Computed values

C2 Ge1 Si2 Sn1 in P3m1, neutral Ge vacancy (V<sub>Ge</sub>), supercell size: 24 atoms / DFT-PBE / average outward breathing displacement of the defect's nearest neighbours -0.435 Å / maximum host-atom displacement 0.483 Å
MgCd3Zn4O8 in P3m1, neutral Mg-on-Zn antisite (site 2 of 2), 32-atom cell / DFT-PBEsol / average outward breathing displacement of the defect's nearest neighbours -0.002 Å / maximum host-atom displacement 0.016 Å
Ge2 N8 Si3 Sn1 in Pm, neutral N vacancy (V<sub>N</sub>) (site 1 of 8), supercell size: 28 atoms / DFT-PBEsol / average outward breathing displacement of the defect's nearest neighbours -0.086 Å / maximum host-atom displacement 0.589 Å
C2 Si1 Ti1 in P3m1, neutral C-on-Si antisite (C<sub>Si</sub>) (site 2 of 2), supercell size: 32 atoms / DFT-r2SCAN / average outward breathing displacement of the defect's nearest neighbours -0.181 Å / maximum host-atom displacement 0.193 Å
As1 In5 P2 Sb2 in Cm, neutral In vacancy (V<sub>In</sub>) (next to 1 P and 3 Sb), supercell size: 30 atoms / DFT-r2SCAN / average outward breathing displacement of the defect's nearest neighbours -0.445 Å / maximum host-atom displacement 0.564 Å
Ge1 Si1 in Cm, neutral Ge vacancy (V<sub>Ge</sub>) (site 5 of 6), supercell size: 36 atoms / DFT-PBE / average outward breathing displacement of the defect's nearest neighbours -0.271 Å / maximum host-atom displacement 0.414 Å
Ge1 O4 Ti1 in Cmmm, neutral O vacancy (V<sub>O</sub>) (next to 2 Ge and 1 Ti), supercell size: 24 atoms / DFT-PBEsol / average outward breathing displacement of the defect's nearest neighbours 0.015 Å / maximum host-atom displacement 0.134 Å
Lu1 Rb1 Se2 in R-3m, neutral Rb vacancy (V<sub>Rb</sub>), supercell size: 28 atoms / DFT-PBE / average outward breathing displacement of the defect's nearest neighbours 0.010 Å / maximum host-atom displacement 0.130 Å